Simulation summary

Crystal & Symmetry & Case & Method & Remark & Electron affinity [eV] \\
\hline
M-yttrium tantalate & - & (110) face, 14.2 Å slab & DFT (LDA) & - & 1.75 \\
Zn2Sn2GeO8 & C2/m & (100) surface, 10.4 Å film & HSE06@PBE & - & 5.01 \\
Rb2TeO2F4 & C2/m & (110) surface, 15.6 Å film & DFT-r2SCAN & - & 2.03 \\
Cs2MoOBr5 & I4mm & (100) face, 3.7 Å slab & HISS & - & 3.72 \\
Cd2Hg3STe4 & Cm & (010) face, 6.8 Å slab & optPBE-vdW & - & 4.36 \\
AsO2 (arsenic dioxide) & Pnma & two-dimensional crystal, 2-layer slab & DFT (LDA) & - & 5.15 \\
Nb4SnSe8 & F-43m & (001) face, 10.5 Å slab & TASK & - & 4.34 \\
Ga2Al3P5 & C2 & (100) face, 8.6 Å slab & DFT-HSE06 & - & 4.44 \\
Li2ZnSiS4 & I-4 & (100) face, 11.1 Å slab & r2SCAN+D4 & - & 3.23 \\
UCrO4 & P2_1/c & (001) face, 5.3 Å slab & DFT-r2SCAN & doubtful & 3.39 \\
RbKSe5 & Cm & (010) face, 12.6 Å slab & DFT-r2SCAN & - & 3.45 \\
Mg2CoBr6 & P-31m & two-dimensional crystal, 1L nanosheet & HSEsol & - & 4.20 \\
BaTeS3 & Pnma & (001) surface, 16.5 Å film & DFT-PBEsol & - & 3.03 \\
Mg3BN3 (magnesium boron nitride) & P4/mmm & (110) face, 8.7 Å slab & TPSS & - & 3.05 \\
Pb2SnSeTe2 & P3m1 & (11-20) face, 11.1 Å slab & MS0 & - & 3.95 \\
La4N2SSe2 & C2/m & (010) surface, 6.0 Å film & DFT-PBEsol & - & 3.20 \\
Cs2Se & - & (010) film, about 10 Å thick, with Rb for the outermost Cs & MS-B86bl & - & 0.78 \\
Sb2AsS2 & C2/m & two-dimensional crystal, 3-layer slab & HISS+SOC & doubtful: this k-mesh is coarse for a metal & 3.59 \\
ZnBi2F8 & C2/m & (010) surface, 7.3 Å film & HISS & - & 2.59 \\
Ba2SeTe & Pmmn & (100) face, 11.9 Å slab & DFT-HSE06 & - & 2.17 \\
PbSn4S5 & I4 & (100) face, 13.7 Å slab & DFT-PBEsol & - & 3.80 \\
Ge5SSe3Te & R3m & (11-20) face, 4.0 Å slab & DFT (LDA) & - & 4.18 \\
Cd6S5Te & C2 & (100) surface, 12.6 Å film & HSE06@PBE & - & 4.21 \\
Cd3Zn2S3Se2 & Imm2 & (100) face, 8.1 Å slab & r2SCAN+rVV10 & - & 4.02 \\